Formula & Symmetry & System & Method & Remark & Result \\
\hline
an extra Mo atom in amorphous Zr2Al2O7 & - & charge 0, mean over cells & r2SCAN & a learned potential made the glass & Bader charge of molybdenum (Mo) at the beginning of the diffusion hop 0.85 e; total magnetisation at the starting point of the migration path 0 μB; first-neighbor distance of Mo at the starting point of the migration path 2.10 Å; strain energy of the glass in the initial state of migration 2.58 eV \\
Mo(110), with half a layer of O in threefold hollows (2×1) & - & surface Mo atom (bonded to O and 10 Mo, and to N of the adsorbate; 0.9 Å below the adsorbate-free surface's top heavy atom; one of 2 alike) beside the adsorbed product of the step Ti(NMe2)4 → Ti(NMe2)3* + NMe2*, coverage 0.89 per nm² & r²SCAN on r²SCAN+rVV10 geometries & the product may have lower forms & Bader effective charge of molybdenum in the ground state 0.48 e; Mo Bader charge (core-hole state, incl. hole charge) 0.04 e; spread of the Mo 3d5/2 initial-state shifts across like atoms (highest minus lowest) 0.08 eV \\
interstitial Mo in amorphous Ta$_{50}$N$_{32}$O$_{18}$ & - & relaxed from the largest voids, site-averaged & r2SCAN & a learned potential made the glass & Mo Bader charge in the transition state for the lowest-barrier migration hop 1.02 e; volume of the Bader basin of Mo at the easiest hop's saddle 15.2 Å³; magnetic moment of Mo at the easiest hop's saddle 0.4 μB; nearest-neighbor distance of Mo at the saddle point of the lowest-barrier hop 1.97 Å \\
2H-molybdenum(IV) sulfide & P6$_3$/mmc, #194 & pair made of carbon on the sulfur site and carbon on the sulfur site, polytype 2H, measured unit-cell dimensions, charge q = -2 & r2SCAN & - & mean Bader charge per atom for 2 Mo atoms lying 1.8 Å from the defect center 1.38 e; Bader charge on a single Mo atom at 1.9 Å from the defect centre 1.38 e; mean Bader charge per atom for 11 S atoms lying 3.5 Å from the defect center -0.68 e \\
(100) surface of Si$_{0.5}$Ge$_{0.5}$ with each dimer capped by OH at silicon and H at germanium, the groups alternating sides along the row & - & Mo atom (in Cl2HMoO2; bonded to 2 O, H and 2 Cl, and to Ge of the surface) of reacted MoO2Cl2 (split into Cl2MoO (on Ge and H) and O (on Ge and Si)), adsorbate coverage of 0.82 per nm² & r²SCAN on r²SCAN+rVV10 geometries & one random arrangement of the alloy; other products may be lower; less sure, as electrons probably drifted into a level that the hole pulls down & Mo Bader charge (core-hole state, incl. hole charge) 1.59 e; extra electrons in the adsorbate's Bader volumes with the core hole relative to the ground state (overestimate of charge transfer) 0.63 \\
one Mo atom on free-standing monolayer 1H-MoS2 with Nb in place of one Mo & - & at the site where it adsorbs & r²SCAN+rVV10 & - & Q$_B$(Mo) 0.89 e; Hirshfeld magnetic moment of Mo 3.85 μB; total magnetisation 5 μB; shortest Mo-S distance 2.45 Å; shortest Mo-Nb distance 3.07 Å \\
interstitial Mo in amorphous TaB$_2$ & - & relaxed from the largest voids, site-averaged & r2SCAN & a learned potential made the glass & Mo Bader charge in the transition state for the lowest-barrier migration hop 0.51 e; volume of the Bader basin of Mo at the easiest hop's saddle 13.6 Å³; magnetic moment of Mo at the easiest hop's saddle 0.0 μB; nearest-neighbor distance of Mo at the saddle point of the lowest-barrier hop 2.09 Å \\
TiO$_2$(101) (anatase, clean surface) & - & Mo atom (in ClMoO2; bonded to 2 O and Cl, and to O of the surface) of the adsorbed product of the step MoO2Cl2 → MoO2Cl* + Cl*, adsorbate coverage of 0.86 per nm² & r²SCAN on r²SCAN+rVV10 geometries & the product may have lower forms & Bader effective charge of molybdenum in the ground state 2.58 e \\